First-principles data

Task: estimate the GGA-PBE result for a neutral missing Li atom (VLi) in layered alpha-lithium aluminum oxide (-0.75% equibiaxial strain in (0001) ∥ cubic {111}, supercell size: 28 atoms).
Answer: calculated largest spacing between adjacent energy levels near the Fermi level 6.752 eV and calculated energy separation between the highest filled and lowest empty states 0.000 eV

Task: estimate the GGA-PBE result for a neutral missing Co atom (VCo) (next to 6 Co, 4 Mn and 2 Ni) in Co2 Mn1 Ni1 [#25] (32-atom simulation cell).
Answer: average displacement of first-nearest-neighbor atoms away from the defect site -0.030 Å and largest displacement of a host atom 0.062 Å

Task: estimate the GGA-PBEsol result for Si substituting for N (site 2 of 3) in YSc4N5 [R-3m] (1 in 15) (remark: doubtful).
Answer: total spin moment ms of the cell 0.002 μB and highest spin moment of any atom 0.000 μB

Task: estimate the LDA result for Ge1 Si10 Sn1 [#8] (remark: doubtful: it includes the strain energy of another functional's geometry).
Answer: enthalpy of formation 0.06 eV/atom

Q: What does PW91 give for In incorporated on the Si sublattice (InSi) (next to 4 Si) in Ge3 Si5 [#215] (with 20% indium) (remark: doubtful)?
A: The total spin moment ms of the cell is 0.001 μB and the highest spin moment of any atom is 0.000 μB.

Task: estimate the r²SCAN result for the (010) surface of AgCuAl [Imm2] (7.9 Å film).
Answer: vacuum work function 4.06 eV

Task: estimate the PBE+D3(BJ) result for neutral interstitial Sn (Sn_i) in S1 Se1 Sn1 [#74] (24-atom simulation cell).
Answer: calculated energy separation between the highest filled and lowest empty states 0.000 eV

Q: What does GGA-PBE give for Hf incorporated on the Y sublattice (HfY) in AlB2-type yttrium diboride [#191] (1 of 8 replaced)?
A: The average DOS within approximately ±0.4 eV of the Fermi level is 0.305 states/eV per atom.

Task: estimate the PBE+D3 result for N substituting for C in lonsdaleite (C) [P63/mmc] (1 in 48) (remark: doubtful: it includes the strain energy of another functional's geometry).
Answer: energy of substitution 4.64 eV

Task: estimate the GGA-PBEsol result for C incorporated on the Ge sublattice (CGe) (site 4 of 6) in Ge6 S1 Te5 [#1] (1 of 12 replaced).
Answer: energy of substitution 4.06 eV

Measurements on TaC (Fm-3m) find a work function of 3.8 eV.
Q: What does RPBE give for the (11-20) surface of WC-type TaC [P-6m2] (10.6 Å film)?
A: The vacuum work function is 3.46 eV.

Task: estimate the PBE+D3(BJ) result for a sheet of BiSbSe2Te [P2/m] (2 layers).
Answer: average nearest-neighbor distance ⟨dNN⟩ 2.885 Å, geometric thickness (center to center of the outermost atoms) 16.91 Å and average layer spacing d_avg 9.651 Å

Q: What does GGA-PBE give for Cd incorporated on the Tl sublattice (CdTl) in Cl4 Pd1 Tl2 [#123] (1 of 8 replaced)?
A: The energy of substitution is 1.02 eV.

Q: What does GGA-PBEsol give for the (11-20) surface of WC-type chromium monocarbide (t_film = 8.0 Å) (remark: doubtful)?
A: The E_surf is 3.94 J/m2.

Q: What does HSE03 give for the (11-20) surface of vanadium monoselenide [#194] (t_film = 7.3 Å) (remark: not the ground state)?
A: The calculated electronic band gap is 0.00 eV.

Task: estimate the SevenNet-0 (machine-learned potential) result for O incorporated on the F sublattice (OF) in Ca3 F8 Pb1 [#221] (1 of 16 replaced).
Answer: energy of substitution 3.43 eV